Calculated properties

compound  symmetry  case  theory  result
wurtzite gallium mononitride  -  substitutional P impurity at the N site neighboring a substitutional Ge impurity at the Ga site, charge +1, Cs symmetry, local vibrational mode: the highest of 3, mainly a stretch of Ge-P, in a phonon gap  r²SCAN  kinetic energy distribution (KED) fraction for the P atom in the defect 0.72; kinetic energy distribution (KED) fraction for one germanium atom 2.17 Å from the defect's phosphorus 0.20; tilt of the defect P atom's oscillation direction away from the c-axis 67 °
zinc-blende InP  F-43m  Si on In's site next to a vacancy of P, charge 0, Cs symmetry, local vibrational mode: the highest of 6  r²SCAN  kinetic energy distribution (KED) fraction for the Si atom in the defect 0.40; fraction of the mode's kinetic energy on a P atom 2.36 Å from the defect's Si atom (larger fraction of 2 such atoms) 0.28; squared amplitude of the normalised mass-weighted eigenvector on a P atom 2.36 Å from the defect Si, smaller of 2 such values 0.25; angular deviation from ⟨110⟩ of the motion of the silicon atom in the defect 1 °